1. Al1 Ni1 in No. 123: PBE (ρλ)_c 7.315 10⁻¹⁶ Ω m²
2. IrPd in P4/mmm: LDA (ρλ)_c 4.866 10⁻¹⁶ Ω m²
3. Ca1 La1 in No. 123: PBE (ρλ)_c 18.49 10⁻¹⁶ Ω m²
4. L1₀-ordered AgAu: PBE+D3(BJ) (ρλ)_c 9.938 10⁻¹⁶ Ω m², enthalpy of mixing ΔH_mix with respect to pure Fm3̄m gold and Fm3̄m silver -63.27 meV/atom
5. C1 Ta1 in No. 139: PBEsol (ρλ)_c 7.012 10⁻¹⁶ Ω m²
6. AlB2-type TiB₂: PBE (ρλ)_c 26.85 10⁻¹⁶ Ω m²
7. L10 AgPd in No. 123: revTPSS (ρλ)_c 11.71 10⁻¹⁶ Ω m²
8. Ir1 O2 in No. 136: PBE (ρλ)_c 15.97 10⁻¹⁶ Ω m²
9. AlAg in P4/mmm: r²SCAN (ρλ)_c 9.121 10⁻¹⁶ Ω m², enthalpy of mixing ΔH_mix with respect to pure Fm3̄m aluminum and Fm3̄m silver 24.09 meV/atom
10. hexagonal close-packed Zn: PBE (ρλ)_c 8.598 10⁻¹⁶ Ω m²
11. L10 PdPt in P4/mmm: PBEsol (ρλ)_c 4.242 10⁻¹⁶ Ω m²
12. Pt1 Ru1 in No. 123: SCAN (ρλ)_c 3.498 10⁻¹⁶ Ω m², enthalpy of mixing ΔH_mix with respect to pure Fm3̄m platinum and Fm3̄m ruthenium -39.87 meV/atom
13. Al1 Cu1 in No. 123: WC (ρλ)_c 6.047 10⁻¹⁶ Ω m²